Computed values

compound; space group; case; theory; remark; substitution energy [eV]
15R-ZnS; -; silver-on-zinc substitution (site 4 of 5), 1 in every 15 substituted; vdW-DF2; doubtful: it includes the strain energy of another functional's geometry; 2.50
Cu2SiSe3; Cmc21; Ga substituting for Si, 1 in 6; r²SCAN+D4; doubtful: it includes the strain energy of another functional's geometry; -0.62
Mn2FeAl; P4mm; chromium-on-manganese substitution (next to 4 Al and 8 Mn), 1 in every 16 substituted; r²SCAN; doubtful; 0.42
In2MnZr2S6; C2/m; lead-on-indium substitution, 1 in every 6 substituted; MACE-MPA-0 (machine-learned potential); not the ground state; 0.27